First-principles data

We ran rev-vdW-DF2//r2SCAN+rVV10 on the reaction AsH3(g) → AsH2* + H* (dissociative adsorption; AsH2 goes to the In atom and H to the As atom) at a threefold atom at the trench's edge and the dimer atom that it bears (bare In and bare As) on adsorbate-free InAs(001)-β2(2×4) (2.96 nm² cell) (remark: r2SCAN+rVV10 missed its lab check on barriers) and found that its E_a from the adsorbed state is 0.99 eV, its E_TS relative to separated reactants is 0.55 eV and its backward reaction barrier is 1.21 eV.
When the reaction O-InMe2* + O3 → O-InMe(CH2-OOOH)* (oxidant's insertion; following O-H* + InMe3 → O-InMe2* + CH4; the grafted In is bonded to one O and one OH of the surface) on hydroxylated bixbyite In2O3(111) (3.4 bridging OH nm⁻²) (1.78 nm² cell) is calculated with ωB97M-V//r2SCAN+rVV10 (remark: not checked against measurements; a higher saddle may lie on the way; a lower path may exist; one determinant describes ozone poorly), the E_a from the adsorbed state is 1.30 eV, the E_TS relative to separated reactants is 0.46 eV, the backward reaction barrier is 3.05 eV and the energetic span of the reaction path (largest rise from any state to a later one) is 1.30 eV.
When the reaction O-GaMe2* + O → O-GaOMe* + Me (ligand's substitution by a radical; following O-H* + GaMe3 → O-GaMe2* + CH4; the grafted Ga is bonded to one O and one OH of the surface) on hydroxylated (010) surface of β-Ga2O3 with terminal and bridging OH densities of 5.8 and 5.8 nm⁻², respectively (1.37 nm² cell) is calculated with RPBE//r2SCAN+rVV10 (remark: not checked against measurements; a lower path may exist), the E_a from the adsorbed state is 0.36 eV, the E_TS relative to separated reactants is 0.06 eV and the E_b,rev referenced to the adsorbed products is 1.88 eV.
When the reaction AlCl3(g) → AlCl2* + Cl* (dissociative adsorption) at the two atoms of one dimer (bare Ge and bare Ge) on 2×1-reconstructed Ge(001), otherwise H-terminated (2.56 nm² cell) is calculated with HSE06-D3(BJ)//r2SCAN+rVV10 (remark: r2SCAN+rVV10 missed its lab check on barriers; no saddle was found), the E_a from the adsorbed state is 0.42 eV.